First-principles data

r2SCAN gives tetragonal K₂WOCl₅ (I4mm) a theoretical density of 3.298 g/cm3, an average nearest-neighbor distance ⟨dNN⟩ of 2.481 Å, a lattice constant a of 6.899 Å, a c-axis lattice parameter of 9.633 Å and a K-site bond length averaged over the 12 nearest neighbours of 3.441 Å.